Calculated properties

Task: estimate the HSE06 result for Be on Al's site next to Hf on Al's site in wurtzite AlN (P63mc) (charge -1, spin 1/2, about C1 symmetry, nucleus: Al with 4 N at 1.87 to 1.90 Å, 5.41 Å from the atom with the most spin) (remark: the isotropic part lacks core polarization).
Answer: smallest-magnitude principal component of A(²⁷Al) 19.0 MHz, aluminum-27 A-tensor principal value ranked second by magnitude 19.1 MHz and largest-magnitude principal component of A(²⁷Al) 21.8 MHz